We ran r2SCAN meta-GGA on Ni3FeS4 [I-42m] and found that its ΔH_f is -0.38 eV atom⁻¹.
When Mg3Ga2O6 [R3m] is calculated with r2SCAN+rVV10, the ΔH_f is -2.53 eV atom⁻¹.
We ran DFT (PBEsol) on ScTi4In5 [P4/mmm] and found that its ΔH_f is -0.27 eV atom⁻¹.
When Cr2FeN [P6_3/mmc] is calculated with PET-OMat-S (machine-learned potential), the ΔH_f is -0.14 eV atom⁻¹.
In experiments on CdO (Fm-3m), the formation enthalpy is -258 kJ/mol, or -1.337 eV/atom (298 K). We ran DFT (PBEsol) on cadmium oxide [P6_3mc] and found that its ΔH_f is -1.02 eV atom⁻¹.
We ran PET-MAD-S 1.6 (machine-learned potential) on K2PdH6 [Fm-3m] and found that its ΔH_f is -0.26 eV atom⁻¹.
When Hf6AlGa [P-6m2] is calculated with LAK (remark: doubtful: it includes the strain energy of another functional's geometry), the ΔH_f is -0.18 eV atom⁻¹.
We ran SevenNet-0 (machine-learned potential) on PtRhNi [P3m1] and found that its ΔH_f is 0.08 eV atom⁻¹.